bilayer of GaSe-type GaInS2 (S-In-Ga-S from the bottom) on GaSe-type GaInS2 (S-Ga-In-S from the bottom) in AbbA AbbA stacking, stacking listed bottom to top, anions in uppercase; rev-vdW-DF2 (remark: not checked against measurements); sliding energy measured from the AbbA BccB registry: 69.94 meV per unit cell; vertical distance between the nearest atomic planes of adjacent layers: 3.631 angstrom